Simulation summary

At the HSE06 ΔSCF on r²SCAN geometries level, a Ga atom (neighbours O at 1.83, 1.83, 1.87 and 1.88 Å; nearest metal Ga at 2.91 Å; 2.17 Å from the defect) at an O vacancy (charge +2; the missing O was bonded to 4 Ga; nearest metals Ga at 2.1 Å, Ga at 2.2 Å, Ga at 2.3 Å, Ga at 2.4 Å and Ga at 3.3 Å) in amorphous Ga₂O₃ (remark: not checked against measurements; a learned potential made the glass; without the cell's charged background, about 0.2 eV higher per unit of positive charge) shows a core-level Ga 2p binding-energy shift (relative to its element's mean in the defect-free film) of 0.49 eV.

At the r²SCAN ΔSCF level, a Ga atom (neighbours O at 1.85, 1.89, 1.89 and 2.02 Å; H at 1.76 Å; nearest metal In at 2.91 Å; 1.76 Å from the defect) at interstitial H (charge -1; as H on metal; nearest metals Ga at 1.8 Å, In at 2.0 Å, In at 2.7 Å, In at 3.1 Å and In at 3.4 Å) in amorphous InGaO_x (In/Ga = 1/1) (remark: not checked against measurements; a learned potential made the glass; usually not the lowest form at this charge; includes a lasting rearrangement of the glass; without the cell's charged background, about 0.2 eV higher per unit of positive charge) shows a core-level Ga 2p binding-energy shift (relative to its element's mean in the defect-free film) of -0.40 eV.

At the HSE06 ΔSCF on r²SCAN geometries level, a Ga atom (neighbours O at 1.83, 1.83, 1.86 and 1.88 Å; nearest metal Ga at 2.97 Å; 3.51 Å from the defect) at interstitial H (charge +1; as a hydroxyl; nearest metals In at 2.6 Å, Zn at 2.6 Å, Ga at 2.7 Å, In at 2.8 Å and Zn at 2.8 Å) in InGaZnO₄ (amorphous, low density, 5.24 g/cm³) (remark: not checked against measurements; a learned potential made the glass; without the cell's charged background, about 0.2 eV higher per unit of positive charge) shows a core-level Ga 2p binding-energy shift (relative to its element's mean in the defect-free film) of 0.19 eV.

According to HSE06 ΔSCF on r²SCAN geometries, a Ga atom (neighbours O at 1.80, 1.82, 1.85 and 1.93 Å; nearest metal In at 2.97 Å) in amorphous In-Ga-Zn-O (In:Ga:Zn = 2:2:1) (defect-free, quenched sample 1) (remark: not checked against measurements; a learned potential made the glass) has a core-level Ga 2p binding-energy shift (relative to its element's mean in the defect-free film) of -0.01 eV.

According to HSE06 ΔSCF on r²SCAN geometries, a Ga atom (neighbours O at 1.84, 1.93, 1.96 and 2.08 Å; H at 1.60 Å; nearest metal Ga at 2.86 Å; 1.6 Å from the defect) at interstitial H (charge -1; as H on metal; nearest metals Ga at 1.6 Å, Ga at 1.7 Å, Ga at 2.9 Å, Ga at 3.1 Å and Ga at 3.2 Å) in amorphous In-Ga-Zn-O (In:Ga:Zn = 1:4:1) (remark: not checked against measurements; a learned potential made the glass; usually not the lowest form at this charge; without the cell's charged background, about 0.2 eV higher per unit of positive charge) has a core-level Ga 2p binding-energy shift (relative to its element's mean in the defect-free film) of -0.20 eV.

According to PBEsol ΔSCF on r²SCAN geometries, S(N)-Fᵢ in gallium nitride (GaN) (charge 0, atom: Ga with 3 N at 1.92 to 1.93 Å and 1 S at 2.28 Å, 2.3 Å from the defect) (remark: such values missed their lab check, which had only other elements) has a core-level Ga 2p binding-energy shift (relative to the perfect crystal) of 0.31 eV.

According to HSE06 ΔSCF, a Ga atom (bonded to 1 H at 1.57 Å, 1 O at 1.86 Å and 2 As at 2.48 to 2.59 Å; 0.5 Å into the In0.5Ga0.5As from the interface) in a stack of Al₂O₃/In₀.₅Ga₀.₅As(001) stack (cation-terminated substrate) (remark: atoms' shifts narrowly missed their lab check; one small model of the interface; the alloy is an ordered stand-in) has a core-level Ga 2p binding-energy shift (relative to the mean line inside the In0.5Ga0.5As) of -0.42 eV.

According to r²SCAN ΔSCF, a Ga atom (with a share of the trapped electrons; neighbours O at 1.88, 1.91 and 2.01 Å; nearest metal Ga at 2.64 Å; 1.57 Å from the defect) at an O vacancy (charge 0; the missing O was bonded to 3 Ga; nearest metals Ga at 1.6 Å, Ga at 1.6 Å, Ga at 2.3 Å, Ga at 3.3 Å and Ga at 3.7 Å) in amorphous GaZnO_x (Ga/Zn = 5/1) (remark: not checked against measurements; a learned potential made the glass) has a core-level Ga 2p binding-energy shift (relative to its element's mean in the defect-free film) of -0.45 eV.